short-circuited Pt/o-Hf0.5Zr0.5O2/Pt heterostructure (polar Pca2_1 phase, all layers (111)-oriented), 6 cation planes thick, ordered alloy, fcc Pt strained to fit the film, abrupt single-domain model, polarization counted from cubic fluorite, with W in place of all the outermost cations and 1 O added for each outermost cation at its top interface, polarized away from the top interface, at the interface that the polarization points away from by r2SCAN+rVV10 (remark: not checked against measurements; an electrode reconstructed; the film became distorted at an interface; the film reconstructed here) -> number of contacts from film O to electrode Pt, normalized by interface area 8.8 per nm², minimum distance between O in the film and Pt in the electrode 2.07 Å, ⟨d⟩ of O(film)–Pt(electrode) contacts 2.13 Å